{"formula": "CdCl2-type NiI2", "sg": "R-3m", "case": "sheet, 3 layers", "xc": "LDA (VWN)", "remark": "not the ground state", "maximum local spin moment [μB]": 1.159}